{"compound": "hexagonal Ca3InO (calcium indium oxide)", "space_group": "P63/mmc, #194", "method": "GGA-PBEsol", "stiffness matrix element C33 [GPa]": 111.7, "stiffness matrix element C44 [GPa]": 4.32, "Poisson's ratio from the Hill-averaged bulk and shear moduli": 0.337}
{"compound": "RaWF6", "space_group": "R-3m", "method": "GGA-PBEsol", "remark": "doubtful: it relaxed to a cell whose proportions differ from the given one's by over 8%", "stiffness matrix element C33 [GPa]": 87.10, "stiffness matrix element C44 [GPa]": 12.39, "Poisson's ratio from the Hill-averaged bulk and shear moduli": 0.358, "longitudinal sound velocity v_l (polycrystalline) [km s⁻¹]": 3.237, "isotropic aggregate V_S [km s⁻¹]": 1.524, "Debye temperature (elastic) [K]": 204.4}
{"compound": "trigonal Mg2B (magnesium boride)", "space_group": "P-3m1, #164", "method": "GGA-PBEsol", "stiffness matrix element C33 [GPa]": 101.4, "stiffness matrix element C44 [GPa]": 22.17, "Poisson's ratio from the Hill-averaged bulk and shear moduli": 0.232, "longitudinal sound velocity v_l (polycrystalline) [km s⁻¹]": 7.662, "isotropic aggregate V_S [km s⁻¹]": 4.525, "Debye temperature (elastic) [K]": 595.5}
{"compound": "trigonal La2YO3 (lanthanum yttrium oxide)", "space_group": "P-3m1, #164", "method": "GGA-PBEsol", "stiffness matrix element C33 [GPa]": 200.5, "stiffness matrix element C44 [GPa]": 98.80, "Poisson's ratio from the Hill-averaged bulk and shear moduli": 0.272, "longitudinal sound velocity v_l (polycrystalline) [km s⁻¹]": 5.758, "isotropic aggregate V_S [km s⁻¹]": 3.225, "Debye temperature (elastic) [K]": 428.8}
{"compound": "Ta2Mo", "space_group": "P4/mmm", "method": "GGA-PBEsol", "stiffness matrix element C33 [GPa]": 345.4, "stiffness matrix element C44 [GPa]": 59.01, "Poisson's ratio from the Hill-averaged bulk and shear moduli": 0.360, "longitudinal sound velocity v_l (polycrystalline) [km s⁻¹]": 4.636, "isotropic aggregate V_S [km s⁻¹]": 2.168, "Debye temperature (elastic) [K]": 284.0}
{"compound": "tetragonal Sr4BiP2 (strontium bismuth phosphide)", "space_group": "I-42d, #122", "method": "HSE", "stiffness matrix element C33 [GPa]": 81.01, "stiffness matrix element C44 [GPa]": 8.86, "Poisson's ratio from the Hill-averaged bulk and shear moduli": 0.353}
{"compound": "tetragonal YRh3P (yttrium rhodium phosphide)", "space_group": "I4mm, #107", "method": "GGA-PBEsol", "stiffness matrix element C33 [GPa]": 271.9, "stiffness matrix element C44 [GPa]": 55.72, "Poisson's ratio from the Hill-averaged bulk and shear moduli": 0.357, "longitudinal sound velocity v_l (polycrystalline) [km s⁻¹]": 5.481, "isotropic aggregate V_S [km s⁻¹]": 2.585, "Debye temperature (elastic) [K]": 343.5}
{"compound": "tetragonal intermetallic YPt5Al2", "space_group": "I4/mmm, #139", "method": "GGA-PBEsol", "stiffness matrix element C33 [GPa]": 266.1, "stiffness matrix element C44 [GPa]": 94.16, "Poisson's ratio from the Hill-averaged bulk and shear moduli": 0.325, "longitudinal sound velocity v_l (polycrystalline) [km s⁻¹]": 4.480, "isotropic aggregate V_S [km s⁻¹]": 2.280, "Debye temperature (elastic) [K]": 305.0}